First-principles data

fluorosilicate glass (SiOF) with 7 atomic percent fluorine (model composition Si$_{36}$F$_8$O$_{68}$), reaction Si-O + H2 → Si-H + H-O of one molecule with one Si-O bond, one bond chosen as representative, 1.62 Å long, coordination 4 O at the attacked Si and 2 Si at the leaving O, angle at that O 150° by transition-state theory on r²SCAN+rVV10 (remark: not checked against measurements; the glass is a bond-switching model; may be several orders of magnitude too high; no tunnelling or back reaction) => intrinsic rate constant at 25 °C with the molecule in place at the bond (log10 of the value in s⁻¹) -38.2, log10(r/s⁻¹) for the per-bond rate r at 25 °C and an equilibrium gas pressure of 1 bar -39.3
the gas-phase reaction AlH2Cl → AlCl + H2 by transition-state theory on CCSD(T)//PBE0-D3(BJ) with Lindemann falloff (remark: the same calculation in ωB97M-V missed its lab check on main-group rates) => log10(k/s⁻¹) at 300 °C and 100 Pa N$_2$ -16.9